Calculated properties

At the HSE06 level, CaNi2Pd2Pb6 (Amm2) shows a density of states N(E) averaged over approximately E_F ± 0.4 eV of 0.431 states/eV per atom.